First-principles data

Within DFT (r2SCAN), the point defect K(Al) in Ta₂AlC (space group P6₃/mmc) is found to have a magnetic moment of K of 0 μB, a relaxation volume of 12.2 Å³, a shortest K-Ta distance of 2.94 Å and a shortest K-Al distance of 3.12 Å.